Calculated properties

When H3O5LiS (Pna2_1, no. 33) is calculated with r2SCAN, the shear modulus μ is 16 GPa and the tensile modulus is 41 GPa.
When GaNi3Mn4 (P4/mmm, no. 123) is calculated with r2SCAN, the net magnetic moment μ is 2.22 μB/atom.
We ran r2SCAN on TiSrF6 (R-3m, no. 166) and found that its net magnetic moment μ is 0.00 μB/atom.
When ThMn2La2P2O4 (1 1 6) (I4/mmm, no. 139) is calculated with r2SCAN, the ionisation energy is 3.52 eV.
When TiGaSc2O6 (R-3, no. 148) is calculated with HSE06, the cell volume per atom is 12.7 Å³/atom.
We ran r2SCAN on TaCu2O3 (P2/c, no. 13) and found that its formation energy is -1.88 eV/atom.
We ran r²SCAN+U on Ca3ZnCoO6 (C2/c) and found that its cell volume per atom is 11.7 Å³/atom.
We ran r²SCAN+rVV10 on ZnCoS2 (I-42d) and found that its mass density is 4.21 g/cm3 and its cohesive energy per atom is 3.92 eV/atom.
We ran r2SCAN on In3C (P-3m1, no. 164) and found that its theoretical band gap is 0.00 eV.
When Nb4RuBa3LiO15 (1 1 1) (Pmc2_1, no. 26) is calculated with r2SCAN, the surface energy γ is 1.01 J m⁻².
When Sn2GaFe3 (P6/mmm, no. 191) is calculated with r2SCAN, the net magnetic moment μ is 0.00 μB/atom.
When As2O3 (Pna2_1, no. 33) is calculated with evGW0 from r²SCAN, the minimum vertical QP gap in eigenvalue-only self-consistent GW with fixed W (evGW0) is 6.66 eV. Experimentally, As2O3 (monoclinic, P21/c) has a band gap of 4.0 eV.